DFT results

Calculations on an N atom (in a molecule with no bond to the surface; bonded to 2 C and Ta; N-C 1.45 Å, N-Ta 1.98 Å) of intact adsorbed Ta(NMe2)5 on hydroxylated α-Al2O3(0001) slab carrying 15.3 bridging OH groups per square nanometer of surface (coverage 0.73 per nm²) with r2SCAN+rVV10 yield a height above the adsorbate-free surface's top heavy atom of 6.6 Å.